r2SCAN+rVV10+SOC run on ordered In0.75Ga0.25As (Pmm2, no. 25), Al_In (site 2 of 2), 1 out of 12 (remark: doubtful: it includes the strain energy of another functional's geometry) finished: substitution energy E_sub = -0.45 eV
DFT (r2SCAN) run on La6Ru2Zn (C2/m, no. 12), Al_Zn, 1 out of 4 finished: substitution energy E_sub = -0.07 eV
OFR2 run on TiNb3CN3 (Pm-3m, no. 221), Si_C, 1 out of 4 (remark: doubtful: it includes the strain energy of another functional's geometry) finished: substitution energy E_sub = 4.24 eV
DFT (r2SCAN) run on TiTaRu2 (Cmmm), Nb substituting for Ti (site 2 of 2), 1 in 6 finished: substitution energy E_sub = 1.41 eV
DFT (r2SCAN) run on α-cristobalite BeF2 (P41212, no. 92), O_F, 1 out of 16 finished: substitution energy E_sub = 3.84 eV
AM05 run on chalcopyrite MgSiP2 (I-42d, no. 122), Re_Mg, 1 out of 16 (remark: doubtful: it includes the strain energy of another functional's geometry) finished: substitution energy E_sub = 3.50 eV
DFT (LDA) run on Ba2SrSb2 (P-3m1, no. 164), Sn_Sb, 1 out of 12 (remark: doubtful: it includes the strain energy of another functional's geometry) finished: substitution energy E_sub = 1.57 eV
DFT (LDA) run on chalcopyrite CdGeAs2, Au_Ge, 1 out of 8 (remark: doubtful: it includes the strain energy of another functional's geometry) finished: substitution energy E_sub = 1.36 eV
hybrid DFT (HSE06) run on Ga3AlN3P (Pm, no. 6), O_N (site 1 of 3), 1 out of 12 (remark: doubtful: it includes the strain energy of another functional's geometry) finished: substitution energy E_sub = -0.77 eV
DFT-PBEsol run on YCoSi (P4/nmm, no. 129), Hf_Y, 1 out of 8 finished: substitution energy E_sub = 0.26 eV
r2SCAN+D3(BJ) run on Ga8Te3Se4S (P1), Bi substituting for Se (site 3 of 4), 1 in 8 finished: substitution energy E_sub = 2.15 eV
r2SCAN-L run on Zr2Si (I4/mcm, no. 140), Ti_Si, 1 out of 8 (remark: doubtful: it includes the strain energy of another functional's geometry) finished: substitution energy E_sub = 3.18 eV